When BaPt4Zn9 (I4/mcm) is calculated with DFT (r2SCAN), the resistivity times mean free path along worst axis is 17.1 ×10⁻¹⁶ Ω m².
We ran DFT (r2SCAN) on SrCaMg2In4 (R-3m) and found that its resistivity times mean free path along worst axis is 24.8 ×10⁻¹⁶ Ω m².
When orthorhombic La4SbTeS2 (#74) is calculated with r2SCAN+rVV10, the resistivity times mean free path along worst axis is 38.3 ×10⁻¹⁶ Ω m².
We ran DFT (r2SCAN) on monoclinic Sc8OsAg2 (#12) and found that its resistivity times mean free path along worst axis is 160 ×10⁻¹⁶ Ω m².
We ran DFT (r2SCAN) on YbPtIn2 (Cmcm) and found that its resistivity times mean free path along worst axis is 16.9 ×10⁻¹⁶ Ω m².
We ran DFT (r2SCAN) on tetragonal HfZrRh (#129) and found that its resistivity times mean free path along worst axis is 19.4 ×10⁻¹⁶ Ω m².
When tetragonal Ti2Ir5GaB2 (#127) is calculated with DFT (r2SCAN), the resistivity times mean free path along worst axis is 137 ×10⁻¹⁶ Ω m².
We ran r2SCAN+rVV10 on rhombohedral Pt2Te3 (#167) and found that its resistivity times mean free path along worst axis is 21.9 ×10⁻¹⁶ Ω m².
When Bi2CrS4 (C2/m) is calculated with DFT (r2SCAN), the resistivity times mean free path along worst axis is 707 ×10⁻¹⁶ Ω m² and the spin polarisation of current is 100 %.
We ran DFT (r2SCAN) on monoclinic Ti2Pd4Cu3 (#12) and found that its resistivity times mean free path along worst axis is 21.6 ×10⁻¹⁶ Ω m².
We ran DFT (r2SCAN) on rhombohedral Hf3O (#155) and found that its resistivity times mean free path along worst axis is 64.1 ×10⁻¹⁶ Ω m².
When rhombohedral RuPt2Al4 (#166) is calculated with DFT (r2SCAN), the resistivity times mean free path along worst axis is 47.2 ×10⁻¹⁶ Ω m².
When orthorhombic Ca2Rh5Ge4 (#69) is calculated with DFT (r2SCAN), the resistivity times mean free path along worst axis is 46.5 ×10⁻¹⁶ Ω m².
We ran DFT (r2SCAN) on In6Sn5 (C2/m) and found that its resistivity times mean free path along worst axis is 17.1 ×10⁻¹⁶ Ω m².
When orthorhombic LaHfCu10 (#47) is calculated with DFT (r2SCAN), the resistivity times mean free path along worst axis is 15.4 ×10⁻¹⁶ Ω m².
We ran DFT (r2SCAN) on monoclinic PdAg (#12) and found that its resistivity times mean free path along worst axis is 16.8 ×10⁻¹⁶ Ω m².
We ran DFT (r2SCAN) on tetragonal Nb3Pd2Cu (#123) and found that its resistivity times mean free path along worst axis is 12.8 ×10⁻¹⁶ Ω m².
When CaCu3Ge (Cmcm) is calculated with DFT (r2SCAN), the resistivity times mean free path along worst axis is 16.3 ×10⁻¹⁶ Ω m².
We ran DFT (r2SCAN) on orthorhombic Ta3PtN (#63) and found that its resistivity times mean free path along worst axis is 19.4 ×10⁻¹⁶ Ω m².
When monoclinic Sc2Zr3Si4 (#14) is calculated with DFT (r2SCAN), the resistivity times mean free path along worst axis is 28.8 ×10⁻¹⁶ Ω m².
We ran r2SCAN+rVV10 on SrCoGa (P4/nmm) and found that its resistivity times mean free path along worst axis is 36.0 ×10⁻¹⁶ Ω m².
We ran DFT (r2SCAN) on trigonal Y2Cu6Zn (#164) and found that its resistivity times mean free path along worst axis is 13.1 ×10⁻¹⁶ Ω m².
We ran DFT (r2SCAN) on WCr3B2 (Fmm2) and found that its resistivity times mean free path along worst axis is 15.6 ×10⁻¹⁶ Ω m².
We ran DFT (r2SCAN) on orthorhombic TaCoP (#62) and found that its resistivity times mean free path along worst axis is 25.0 ×10⁻¹⁶ Ω m² and its spin polarisation of current is 43 %.